{"compound": "orthorhombic V2AuS4", "space_group": "#44", "system": "neutral S vacancy (4-fold site), relative to the pure elements, supercell of 35 atoms", "method": "MACE-MPA-0 (machine-learned potential)", "defect formation energy [eV]": 2.15}
{"compound": "rhombohedral MgSe2", "space_group": "#166", "system": "neutral Se on the Mg site, 24-atom host supercell, Se-rich regime", "method": "r2SCAN", "remark": "doubtful: the cell's symmetry or starting geometry may have kept it from a lower structure", "defect formation energy [eV]": 2.00}
{"compound": "hexagonal La2PtPdP2", "space_group": "#187", "system": "neutral P vacancy (next to 3 Pt), relative to the pure elements, supercell of 24 atoms", "method": "HSE06", "remark": "doubtful: it includes the strain energy of another functional's geometry", "defect formation energy [eV]": 3.47}
{"compound": "monoclinic HfNb11", "space_group": "#12", "system": "neutral Nb vacancy (site 3 of 5), 36-atom host supercell, Nb-rich regime", "method": "PET-MAD-S 1.6 (machine-learned potential)", "defect formation energy [eV]": 2.67}
{"compound": "tetragonal Sc3NbPd12", "space_group": "#123", "system": "neutral Pd vacancy (site 3 of 5), relative to the pure elements, supercell of 32 atoms", "method": "PET-OMat-S (machine-learned potential)", "defect formation energy [eV]": 1.99}
{"compound": "cubic Pa3P4", "space_group": "#220", "system": "neutral interstitial H atom, 28-atom host supercell, Pa-rich regime", "method": "HSE06", "remark": "doubtful: it includes the strain energy of another functional's geometry", "defect formation energy [eV]": 0.51}
{"compound": "tetragonal MnNiZn6", "space_group": "#123", "system": "neutral Mn vacancy, relative to the pure elements, supercell of 32 atoms", "method": "r²SCAN+rVV10", "defect formation energy [eV]": 0.77}
{"compound": "cubic Sc3SnO", "space_group": "#221", "system": "neutral Sc vacancy, relative to the pure elements, supercell of 35 atoms", "method": "PBEsol", "defect formation energy [eV]": 0.46}
{"compound": "tetragonal Pd5AuIn2", "space_group": "#139", "system": "neutral Au vacancy, relative to the pure elements, supercell of 32 atoms", "method": "PET-OMAD-S (machine-learned potential)", "defect formation energy [eV]": 1.33}
{"compound": "Al4P2AsSb", "space_group": "I-4", "system": "neutral P vacancy (site 1 of 2), 40-atom cell, from the pure elements", "method": "PET-OMat-S+D3(BJ) (machine-learned potential)", "defect formation energy [eV]": 3.01}
{"compound": "GaAl5P6", "space_group": "P-4m2", "system": "neutral Ga-on-Al antisite (site 3 of 3), 48-atom cell, from the pure elements", "method": "r2SCAN", "defect formation energy [eV]": 0.45}
{"compound": "monoclinic Pb5SnS2Te4", "space_group": "#6", "system": "neutral Pb on the Te site (site 3 of 4), relative to the pure elements, supercell of 24 atoms", "method": "optB88-vdW", "remark": "doubtful: it includes the strain energy of another functional's geometry", "defect formation energy [eV]": 2.37}
{"compound": "hexagonal ScHfPd6", "space_group": "#194", "system": "neutral Hf vacancy, relative to the pure elements, supercell of 32 atoms", "method": "HSE06", "remark": "doubtful: it includes the strain energy of another functional's geometry", "defect formation energy [eV]": 5.68}
{"compound": "trigonal Ti3Mo3Ge2Si", "space_group": "#157", "system": "neutral Ti on the Ge site, relative to the pure elements, supercell of 27 atoms", "method": "LDA", "remark": "doubtful: it includes the strain energy of another functional's geometry", "defect formation energy [eV]": 1.68}
{"compound": "trigonal Au3Ag7Zn", "space_group": "#143", "system": "neutral Ag vacancy (next to 7 Ag, 2 Au and 2 Zn), relative to the pure elements, supercell of 33 atoms", "method": "HSE06", "remark": "doubtful: it includes the strain energy of another functional's geometry", "defect formation energy [eV]": 0.68}
{"compound": "monoclinic TiCu3O4", "space_group": "#10", "system": "neutral Cu vacancy (site 3 of 3), relative to the pure elements, supercell of 32 atoms", "method": "optB88-vdW", "remark": "doubtful: it includes the strain energy of another functional's geometry", "defect formation energy [eV]": 0.78}
{"compound": "cubic RbBaHgBi", "space_group": "#216", "system": "neutral Hg on the Ba site, relative to the pure elements, supercell of 32 atoms", "method": "SOGGA11", "defect formation energy [eV]": 2.67}
{"compound": "trigonal Nb8CN3", "space_group": "#164", "system": "neutral C on the N site (site 2 of 2), relative to the pure elements, supercell of 48 atoms", "method": "optPBE-vdW", "remark": "doubtful: it includes the strain energy of another functional's geometry", "defect formation energy [eV]": 0.84}
{"compound": "trigonal ZrSn4S2Se8", "space_group": "#156", "system": "neutral Sn vacancy (site 4 of 4), relative to the pure elements, supercell of 45 atoms", "method": "MACE-MPA-0+D3(BJ) (machine-learned potential)", "defect formation energy [eV]": 4.07}
{"compound": "tetragonal La2Ir3PdSi4", "space_group": "#115", "system": "neutral Si vacancy (site 1 of 3), relative to the pure elements, supercell of 30 atoms", "method": "r2SCAN", "defect formation energy [eV]": 2.51}
{"compound": "monoclinic ordered Hf0.75Zr0.25O2", "space_group": "#12", "system": "neutral O vacancy (site 3 of 3), relative to the pure elements, supercell of 36 atoms", "method": "PBEsol", "remark": "doubtful: two programs disagree under PBEsol", "defect formation energy [eV]": 6.89}
{"compound": "triclinic Rh2CuAgAl8", "space_group": "#2", "system": "neutral interstitial O atom, relative to the pure elements, supercell of 24 atoms", "method": "N12", "remark": "doubtful: it includes the strain energy of another functional's geometry", "defect formation energy [eV]": -2.90}
{"compound": "SrMgAl3", "space_group": "I-4m2", "system": "neutral Al interstitial, 45-atom cell, from the pure elements", "method": "BLYP", "remark": "doubtful: it includes the strain energy of another functional's geometry", "defect formation energy [eV]": 2.25}
{"compound": "tetragonal Sr2IrRh4Sb3", "space_group": "#115", "system": "neutral Sb vacancy (5-fold site), relative to the pure elements, supercell of 30 atoms", "method": "r2SCAN", "defect formation energy [eV]": 3.75}